Crystal, Case, Method, Remark, d_min(O–La) [angstrom], Longest O-La bond distance [angstrom]
bare hexagonal La2O3(0001), "surface O atom (bonded to 6 La; 2.0 Å below the adsorbate-free surface's top heavy atom) beside the adsorbed product of the step MoO2Cl2 → MoO2Cl* + Cl*, coverage 0.83 per nm²", r²SCAN+rVV10, the product may have lower forms, 2.58, 2.93